Q: What does DFT-r2SCAN give for brittle cleavage parallel to the (10-10) crystallographic plane of zinc monoxide in P6_3mc (B4 structure, cut through a 1.87 Å interplanar gap, each side ending in Zn and O atoms)?
A: The rigid separation energy (at a rigid opening of 0.15 Å) is 0.141 J/m², the rigid separation energy (at a rigid opening of 0.3 Å) is 0.440 J/m², the rigid separation energy (at a rigid opening of 0.45 Å) is 0.791 J/m², the rigid separation energy (at a rigid opening of 0.6 Å) is 1.133 J/m², the rigid separation energy (at a rigid opening of 0.8 Å) is 1.538 J/m² and the rigid separation energy (at a rigid opening of 1.05 Å) is 1.936 J/m².

Task: estimate the DFT-r2SCAN result for decohesion at a (111) layer of indium atoms substituting for aluminum in aluminium in Fm-3m (indium sheet concentration 3.63/nm², equivalent to 1 in every 4 primitive planar cells, neutral supercell, split at an interlayer distance of 2.30 Å).
Answer: rigid separation energy (rigidly separated, far apart) 1.521 J/m²

Task: estimate the DFT-r2SCAN result for cleavage through a sheet of B on Al sites in the (10-10) plane of AlN in P63mc (wurtzite structure, 1.62 B per nm² or 1 per 4 primitive cells of the plane, neutral cell, cut between atomic planes 1.79 Å apart, with Al and N outermost on both sides).
Answer: rigid separation energy (rigidly separated, far apart) 5.903 J/m²

Q: What does DFT-r2SCAN give for cleavage through a sheet of interstitial H in the (0001) plane of Ru in P63/mmc (3.95 H per nm² or 1 per 4 primitive cells of the plane, neutral cell, cut between atomic planes 2.13 Å apart)?
A: The rigid separation energy (at a rigid opening of 0.25 Å) is 0.440 J/m², the rigid separation energy (at a rigid opening of 0.45 Å) is 1.114 J/m², the rigid separation energy (at a rigid opening of 0.52 Å) is 1.365 J/m², the rigid separation energy (at a rigid opening of 0.65 Å) is 1.830 J/m², the rigid separation energy (at a rigid opening of 0.9 Å) is 2.666 J/m² and the rigid separation energy (at a rigid opening of 1.4 Å) is 3.914 J/m².

Task: estimate the DFT-PBEsol result for decohesion at a (0001) layer of tin atoms substituting for cobalt in cobalt metal in P6_3/mmc (tin sheet concentration 4.78/nm², equivalent to 1 in every 4 primitive planar cells, neutral supercell, split at an interlayer distance of 1.98 Å).
Answer: rigid separation energy (at a rigid opening of 0.25 Å) 0.368 J/m², rigid separation energy (at a rigid opening of 0.45 Å) 0.923 J/m², rigid separation energy (at a rigid opening of 0.51 Å) 1.104 J/m², rigid separation energy (at a rigid opening of 0.65 Å) 1.521 J/m², rigid separation energy (at a rigid opening of 0.9 Å) 2.196 J/m² and rigid separation energy (at a rigid opening of 1.4 Å) 3.155 J/m²

Q: What does DFT-r2SCAN give for brittle cleavage parallel to the (111) crystallographic plane of carborundum in F-43m (cleaved between atomic layers 1.89 Å apart, one surface Si-terminated and the other C-terminated)?
A: The rigid separation energy (at a rigid opening of 0.15 Å) is 0.300 J/m², the rigid separation energy (at a rigid opening of 0.3 Å) is 0.976 J/m², the rigid separation energy (at a rigid opening of 0.45 Å) is 1.806 J/m², the rigid separation energy (at a rigid opening of 0.51 Å) is 2.152 J/m², the rigid separation energy (at a rigid opening of 0.6 Å) is 2.670 J/m² and the rigid separation energy (at a rigid opening of 0.8 Å) is 3.773 J/m².

Task: estimate the DFT-r2SCAN result for cleavage on the (111) plane of NiSi2 in Fm-3m (fluorite-type structure, cut between atomic planes 1.55 Å apart, with Si outermost on both sides).
Answer: rigid separation energy (at a rigid opening of 0.15 Å) 0.145 J/m², rigid separation energy (at a rigid opening of 0.3 Å) 0.462 J/m², rigid separation energy (at a rigid opening of 0.39 Å) 0.682 J/m², rigid separation energy (at a rigid opening of 0.45 Å) 0.827 J/m², rigid separation energy (at a rigid opening of 0.6 Å) 1.164 J/m² and rigid separation energy (at a rigid opening of 0.8 Å) 1.522 J/m²

Q: What does DFT-r2SCAN give for cleavage on the (110) plane of PbS in Fm-3m (cut between atomic planes 2.11 Å apart, with Pb and S outermost on both sides)?
A: The rigid separation energy (at a rigid opening of 0.15 Å) is 0.030 J/m², the rigid separation energy (at a rigid opening of 0.3 Å) is 0.103 J/m², the rigid separation energy (at a rigid opening of 0.45 Å) is 0.201 J/m², the rigid separation energy (at a rigid opening of 0.6 Å) is 0.311 J/m², the rigid separation energy (at a rigid opening of 0.64 Å) is 0.341 J/m² and the rigid separation energy (at a rigid opening of 0.8 Å) is 0.460 J/m².

Task: estimate the DFT-r2SCAN result for brittle cleavage parallel to the (210) crystallographic plane of magnesium monoxide in Fm-3m (both surfaces Mg–O terminated, initial interplanar distance 0.94 Å at the cleavage plane).
Answer: rigid separation energy (at a rigid opening of 1.05 Å) 2.508 J/m², rigid separation energy (at a rigid opening of 1.4 Å) 3.145 J/m², rigid separation energy (at a rigid opening of 1.9 Å) 3.708 J/m², rigid separation energy (at a rigid opening of 2.6 Å) 4.080 J/m², rigid separation energy (at a rigid opening of 3.6 Å) 4.250 J/m² and rigid separation energy (rigidly separated, far apart) 4.298 J/m²

Q: What does DFT-r2SCAN give for brittle cleavage parallel to the (111) crystallographic plane of niobium(IV) carbide in Fm-3m (cleaved between atomic layers 1.29 Å apart, one surface C-terminated and the other Nb-terminated)?
A: The rigid separation energy (at a rigid opening of 0.15 Å) is 0.228 J/m², the rigid separation energy (at a rigid opening of 0.3 Å) is 0.818 J/m², the rigid separation energy (at a rigid opening of 0.45 Å) is 1.638 J/m², the rigid separation energy (at a rigid opening of 0.6 Å) is 2.578 J/m², the rigid separation energy (at a rigid opening of 0.68 Å) is 3.098 J/m² and the rigid separation energy (at a rigid opening of 0.8 Å) is 3.878 J/m².

Q: What does DFT-r2SCAN give for brittle cleavage parallel to the (100) crystallographic plane of ruthenium monosilicide in Pm-3m (cleaved between atomic layers 1.46 Å apart, one surface Ru-terminated and the other Si-terminated) (remark: r2SCAN probably overstates the clean faces' magnetism)?
A: The rigid separation energy (at a rigid opening of 1.05 Å) is 3.645 J/m², the rigid separation energy (at a rigid opening of 1.4 Å) is 4.583 J/m², the rigid separation energy (at a rigid opening of 1.9 Å) is 5.461 J/m², the rigid separation energy (at a rigid opening of 2.6 Å) is 6.085 J/m², the rigid separation energy (at a rigid opening of 3.6 Å) is 6.499 J/m² and the rigid separation energy (rigidly separated, far apart) is 6.672 J/m².

Task: estimate the DFT-r2SCAN result for brittle cleavage parallel to the (110) crystallographic plane of gold dialuminide in Fm-3m (C1 (fluorite) structure, split between adjacent atomic planes spaced 2.12 Å, Au and Al in the top layer of each half).
Answer: rigid separation energy (at a rigid opening of 1.4 Å) 2.035 J/m², rigid separation energy (at a rigid opening of 1.9 Å) 2.371 J/m², rigid separation energy (at a rigid opening of 2.6 Å) 2.559 J/m², rigid separation energy (at a rigid opening of 3.6 Å) 2.643 J/m² and rigid separation energy (rigidly separated, far apart) 2.669 J/m²

Q: What does DFT-r2SCAN give for brittle cleavage parallel to the (100) crystallographic plane of barium titanium oxide in P4mm (tetragonal perovskite structure, cut between atomic planes 1.99 Å apart, with Ti and O outermost on one side and Ba and O on the other) (remark: in r2SCAN the structure is unstable, or nearly so, even before it's strained)?
A: The rigid separation energy (at a rigid opening of 1.4 Å) is 1.899 J/m², the rigid separation energy (at a rigid opening of 1.9 Å) is 2.199 J/m², the rigid separation energy (at a rigid opening of 2.6 Å) is 2.388 J/m² and the rigid separation energy (at a rigid opening of 3.6 Å) is 2.476 J/m².

Q: What does DFT-r2SCAN give for brittle cleavage parallel to the (0001) crystallographic plane of tantalum(III) nitride in P-6m2 (WC-type, cleaved between atomic layers 1.44 Å apart to give Ta- and N-terminated surfaces) (remark: r2SCAN probably overstates the clean faces' magnetism)?
A: The rigid separation energy (at a rigid opening of 0.15 Å) is 0.394 J/m², the rigid separation energy (at a rigid opening of 0.3 Å) is 1.372 J/m², the rigid separation energy (at a rigid opening of 0.45 Å) is 2.664 J/m², the rigid separation energy (at a rigid opening of 0.56 Å) is 3.688 J/m², the rigid separation energy (at a rigid opening of 0.6 Å) is 4.063 J/m² and the rigid separation energy (at a rigid opening of 0.8 Å) is 5.850 J/m².

Task: estimate the DFT-r2SCAN result for cleavage on the (110) plane of InSb in F-43m (cut between atomic planes 2.32 Å apart, with In and Sb outermost on both sides).
Answer: rigid separation energy (at a rigid opening of 0.15 Å) 0.036 J/m², rigid separation energy (at a rigid opening of 0.3 Å) 0.125 J/m², rigid separation energy (at a rigid opening of 0.45 Å) 0.248 J/m², rigid separation energy (at a rigid opening of 0.6 Å) 0.387 J/m², rigid separation energy (at a rigid opening of 0.69 Å) 0.473 J/m² and rigid separation energy (at a rigid opening of 0.8 Å) 0.578 J/m²

Task: estimate the DFT-r2SCAN result for brittle cleavage parallel to the (110) crystallographic plane of zinc(II) sulfide in F-43m (both surfaces Zn–S terminated, initial interplanar distance 1.91 Å at the cleavage plane).
Answer: rigid separation energy (at a rigid opening of 0.15 Å) 0.067 J/m², rigid separation energy (at a rigid opening of 0.3 Å) 0.218 J/m², rigid separation energy (at a rigid opening of 0.45 Å) 0.411 J/m², rigid separation energy (at a rigid opening of 0.51 Å) 0.493 J/m², rigid separation energy (at a rigid opening of 0.6 Å) 0.615 J/m² and rigid separation energy (at a rigid opening of 0.8 Å) 0.875 J/m²

Task: estimate the DFT-r2SCAN result for cleavage on the (01-12) plane of LiNbO3 in R3c (LiNbO3-type structure, cut between atomic planes 0.98 Å apart, with Li outermost on one side and O on the other) (remark: may depend on the slab's thickness).
Answer: rigid separation energy (rigidly separated, far apart) 2.694 J/m²

Q: What does DFT-r2SCAN give for brittle cleavage parallel to the (210) crystallographic plane of common salt in Fm-3m (both surfaces Na–Cl terminated, initial interplanar distance 1.25 Å at the cleavage plane)?
A: The rigid separation energy (at a rigid opening of 1.05 Å) is 0.362 J/m², the rigid separation energy (at a rigid opening of 1.4 Å) is 0.469 J/m², the rigid separation energy (at a rigid opening of 1.9 Å) is 0.574 J/m², the rigid separation energy (at a rigid opening of 2.6 Å) is 0.653 J/m², the rigid separation energy (at a rigid opening of 3.6 Å) is 0.696 J/m² and the rigid separation energy (rigidly separated, far apart) is 0.713 J/m².

Q: What does DFT-r2SCAN give for brittle cleavage parallel to the (210) crystallographic plane of ruthenium monoaluminide in Pm-3m (cleaved between atomic layers 0.67 Å apart, one surface Ru-terminated and the other Al-terminated) (remark: r2SCAN probably overstates the clean faces' magnetism)?
A: The rigid separation energy (at a rigid opening of 1.4 Å) is 3.893 J/m², the rigid separation energy (at a rigid opening of 1.9 Å) is 4.711 J/m², the rigid separation energy (at a rigid opening of 2.6 Å) is 5.301 J/m², the rigid separation energy (at a rigid opening of 3.6 Å) is 5.608 J/m² and the rigid separation energy (rigidly separated, far apart) is 5.708 J/m².

Q: What does DFT-r2SCAN give for cleavage on the (111) plane of CoAl in Pm-3m (cut between atomic planes 0.81 Å apart, with Al outermost on one side and Co on the other) (remark: r2SCAN probably overstates the clean faces' magnetism)?
A: The rigid separation energy (at a rigid opening of 1.4 Å) is 3.818 J/m², the rigid separation energy (at a rigid opening of 1.9 Å) is 4.638 J/m², the rigid separation energy (at a rigid opening of 2.6 Å) is 5.263 J/m², the rigid separation energy (at a rigid opening of 3.6 Å) is 5.615 J/m² and the rigid separation energy (rigidly separated, far apart) is 5.757 J/m².

Q: What does r²SCAN+rVV10 give for cleavage on the (0001) plane of Sb2Te3 in R-3m (tetradymite structure, cut between atomic planes 2.98 Å apart, with Te outermost on both sides)?
A: The rigid separation energy (at a rigid opening of 1.05 Å) is 0.103 J/m², the rigid separation energy (at a rigid opening of 1.4 Å) is 0.146 J/m², the rigid separation energy (at a rigid opening of 1.9 Å) is 0.197 J/m², the rigid separation energy (at a rigid opening of 2.6 Å) is 0.243 J/m², the rigid separation energy (at a rigid opening of 3.6 Å) is 0.278 J/m² and the rigid separation energy (rigidly separated, far apart) is 0.323 J/m².

Task: estimate the DFT-r2SCAN result for cleavage through a sheet of As on Rh sites in the (111) plane of Rh in Fm-3m (4.0 As per nm² or 1 per 4 primitive cells of the plane, neutral cell, cut between atomic planes 2.19 Å apart).
Answer: rigid separation energy (at a rigid opening of 0.25 Å) 0.368 J/m², rigid separation energy (at a rigid opening of 0.45 Å) 0.909 J/m², rigid separation energy (at a rigid opening of 0.65 Å) 1.464 J/m², rigid separation energy (at a rigid opening of 0.9 Å) 2.068 J/m², rigid separation energy (at a rigid opening of 1.4 Å) 2.907 J/m² and rigid separation energy (at a rigid opening of 2.2 Å) 3.503 J/m²

Task: estimate the DFT-r2SCAN result for cleavage fracture along a (111) sheet of H_i defects in copper in Fm-3m (hydrogen sheet concentration 4.52/nm², equivalent to 1 in every 4 primitive planar cells, neutral supercell, split at an interlayer distance of 2.06 Å).
Answer: rigid separation energy (rigidly separated, far apart) 2.656 J/m²

Q: What does DFT-r2SCAN give for brittle cleavage parallel to the (11-20) crystallographic plane of beryllium in P6_3/mmc (fracture between adjacent planes of atoms initially 1.13 Å apart)?
A: The rigid separation energy (at a rigid opening of 0.15 Å) is 0.156 J/m², the rigid separation energy (at a rigid opening of 0.3 Å) is 0.532 J/m², the rigid separation energy (at a rigid opening of 0.45 Å) is 1.021 J/m², the rigid separation energy (at a rigid opening of 0.54 Å) is 1.336 J/m², the rigid separation energy (at a rigid opening of 0.6 Å) is 1.547 J/m² and the rigid separation energy (at a rigid opening of 0.8 Å) is 2.218 J/m².

Q: What does DFT-r2SCAN give for cleavage on the (111) plane of MoSi2 in I4/mmm (C11b structure, cut between atomic planes 0.37 Å apart, with Si outermost on both sides)?
A: The rigid separation energy (at a rigid opening of 0.15 Å) is 0.167 J/m², the rigid separation energy (at a rigid opening of 0.3 Å) is 0.571 J/m², the rigid separation energy (at a rigid opening of 0.45 Å) is 1.096 J/m², the rigid separation energy (at a rigid opening of 0.6 Å) is 1.666 J/m², the rigid separation energy (at a rigid opening of 0.8 Å) is 2.415 J/m² and the rigid separation energy (at a rigid opening of 1.05 Å) is 3.245 J/m².

Task: estimate the DFT-r2SCAN result for cleavage through a sheet of As on Si sites in the (100) plane of Si in Fd-3m (1.69 As per nm² or 1 per 4 primitive cells of the plane, neutral cell, cut between atomic planes 1.36 Å apart).
Answer: rigid separation energy (at a rigid opening of 0.25 Å) 0.248 J/m², rigid separation energy (at a rigid opening of 0.45 Å) 0.733 J/m², rigid separation energy (at a rigid opening of 0.65 Å) 1.353 J/m², rigid separation energy (at a rigid opening of 0.9 Å) 2.095 J/m², rigid separation energy (at a rigid opening of 1.4 Å) 3.137 J/m² and rigid separation energy (at a rigid opening of 2.2 Å) 3.893 J/m²

Q: What does DFT-r2SCAN give for brittle cleavage parallel to the (100) crystallographic plane of tantalum(IV) carbide in Fm-3m (both surfaces Ta–C terminated, initial interplanar distance 2.23 Å at the cleavage plane)?
A: The rigid separation energy (at a rigid opening of 1.05 Å) is 2.924 J/m², the rigid separation energy (at a rigid opening of 1.4 Å) is 3.410 J/m², the rigid separation energy (at a rigid opening of 1.9 Å) is 3.779 J/m², the rigid separation energy (at a rigid opening of 2.6 Å) is 4.024 J/m², the rigid separation energy (at a rigid opening of 3.6 Å) is 4.172 J/m² and the rigid separation energy (rigidly separated, far apart) is 4.241 J/m².

Task: estimate the DFT-r2SCAN result for cleavage fracture along a (111) sheet of H_i defects in platinum in Fm-3m (hydrogen sheet concentration 3.72/nm², equivalent to 1 in every 4 primitive planar cells, neutral supercell, split at an interlayer distance of 2.27 Å) (remark: a lower, probably false magnetic state was set aside).
Answer: rigid separation energy (rigidly separated, far apart) 2.807 J/m²

Q: What does DFT-r2SCAN give for brittle cleavage parallel to the (10-11) crystallographic plane of aluminium oxide in R-3c (corundum prototype, both fracture faces ending in O planes originally 0.44 Å apart)?
A: The rigid separation energy (at a rigid opening of 1.05 Å) is 4.545 J/m², the rigid separation energy (at a rigid opening of 1.4 Å) is 5.661 J/m², the rigid separation energy (at a rigid opening of 1.9 Å) is 6.609 J/m², the rigid separation energy (at a rigid opening of 2.6 Å) is 7.196 J/m², the rigid separation energy (at a rigid opening of 3.6 Å) is 7.444 J/m² and the rigid separation energy (rigidly separated, far apart) is 7.505 J/m².

Q: What does DFT-r2SCAN give for brittle cleavage parallel to the (111) crystallographic plane of nickel monoaluminide in Pm-3m (cleaved between atomic layers 0.83 Å apart, one surface Ni-terminated and the other Al-terminated)?
A: The rigid separation energy (at a rigid opening of 0.15 Å) is 0.126 J/m², the rigid separation energy (at a rigid opening of 0.3 Å) is 0.432 J/m², the rigid separation energy (at a rigid opening of 0.45 Å) is 0.830 J/m², the rigid separation energy (at a rigid opening of 0.6 Å) is 1.268 J/m², the rigid separation energy (at a rigid opening of 0.8 Å) is 1.847 J/m² and the rigid separation energy (at a rigid opening of 1.05 Å) is 2.511 J/m².

Q: What does DFT-r2SCAN give for cleavage fracture along a (100) sheet of H_i defects in molybdenum in Im-3m (10.07 H atoms/nm² (1 per primitive in-plane cell), charge-neutral supercell, cleaved between atomic layers 1.58 Å apart) (remark: r2SCAN probably overstates the clean faces' magnetism)?
A: The rigid separation energy (at a rigid opening of 0.25 Å) is 0.355 J/m², the rigid separation energy (at a rigid opening of 0.45 Å) is 0.961 J/m², the rigid separation energy (at a rigid opening of 0.65 Å) is 1.657 J/m², the rigid separation energy (at a rigid opening of 0.9 Å) is 2.507 J/m², the rigid separation energy (at a rigid opening of 1.4 Å) is 3.936 J/m² and the rigid separation energy (at a rigid opening of 2.2 Å) is 5.253 J/m².

Task: estimate the DFT-r2SCAN result for brittle cleavage parallel to the (11-20) crystallographic plane of tungsten monocarbide in P-6m2 (WC-type crystal, split between atomic layers separated by 1.46 Å, exposing tungsten and carbon on each side) (remark: r2SCAN probably overstates the clean faces' magnetism).
Answer: rigid separation energy (at a rigid opening of 1.05 Å) 5.900 J/m², rigid separation energy (at a rigid opening of 1.4 Å) 7.298 J/m², rigid separation energy (at a rigid opening of 1.9 Å) 8.282 J/m², rigid separation energy (at a rigid opening of 2.6 Å) 8.830 J/m², rigid separation energy (at a rigid opening of 3.6 Å) 9.097 J/m² and rigid separation energy (rigidly separated, far apart) 9.196 J/m²